Simulation summary

At the scalar-relativistic MP2 level, an isolated pair of neutral Li and Sr atoms (lowest electronic state found, relative to the separate atoms) (remark: not checked against measurements) shows an interaction energy (0.8 Å apart) of 76.39 eV, an interaction energy (0.9 Å apart) of 52.88 eV, an interaction energy (1 Å apart) of 37.05 eV, an interaction energy (1.1 Å apart) of 26.14 eV, an interaction energy (1.2 Å apart) of 18.65 eV and an interaction energy (1.8 Å apart) of 4.006 eV.
At the r2SCAN+rVV10 level, adsorption of HCOOH on Ta-terminated θ-TaN(0001) (bare) (associative (non-dissociative) adsorption at 1.12 nm⁻²) (remark: this method missed its lab check; the surface is metastable, as it has a lower form; at best metastable, as a reacted form is lower in r2SCAN+rVV10) shows an adsorption energy (negative if bound) of -2.77 eV.
According to HSE06 on r2SCAN geometries, an O atom (bonded to 1 In, 1 Ga and 1 Zn; 3.29 Å from the defect) at an O vacancy (charge +2; the missing O was bonded to 2 In and 1 Zn; nearest metals Zn at 2.0 Å, In at 2.0 Å, In at 2.6 Å, Ga at 3.1 Å and Ga at 3.2 Å) in amorphous InGaZnO4 (cooled at 270 K/ps) (remark: such values missed their lab check; a learned potential made the glass) has a quadrupole coupling C_Q of ¹⁷O of 4.80 MHz.
At the HSE06 level, P42/nmc tetragonal HfO2 containing 3.12% silicon on the metal sites (zero stress, one Hf31SiO64 special quasirandom structure (SQS)) (remark: not checked against measurements; the tetragonal cell is distorted, and is tetragonal only on average; the cell is held, and may deform if free) shows a mean optical permittivity of 4.36.